Computed values

Compound  System  Theory  Density of electronic states g(E) within roughly 0.4 eV on either side of the Fermi level [states/eV per atom]
A15 Mo3Ir  Mg incorporated on the Ir sublattice, on 1 of 8 sublattice sites  DFT-HSE06  0.794